| Compound | System | Functional | Remark | Shortest bond from adsorbate N to surface W [Å] | Shortest bond from adsorbate Zr to surface O [Å] | Largest change in Zr-N bond length on adsorption [Å] | Largest change in C-N bond length on adsorption [Å] | Largest change in C-H bond length on adsorption [Å] |
|---|---|---|---|---|---|---|---|---|
| Zr(NMe2)4 adsorbed on W(110), with half a layer of O in threefold hollows (2×1) | 0.88 intact molecules per nm² | r2SCAN+rVV10 | partly dissociated, with a bond stretched by over 18% | 2.30 | 2.22 | 0.512 | 0.043 | -0.010 |